CsSmCdSe3 (Cmcm) (on the r2SCAN+rVV10 structure) was studied in HSE06 (remark: 4f levels left out), where its calculated band gap E$_{g}$ equals 3.0 eV. As measured, CsSmCdSe3 (Cmcm) has a band gap of 2.45 eV (single crystal, (001) face).